rev-vdW-DF2 gives Ta(ads) on TaSi2(10-12) (Si termination, Cl precoverage 5.2 nm⁻²) (simulation cell of 1.53 nm² in the surface plane) (remark: the surface itself rearranges) a d_min(Ta–Si), adsorbate Ta to surface Si of 2.54 Å and a minimum Ta(ads)-Ta(surf) bond distance of 2.56 Å.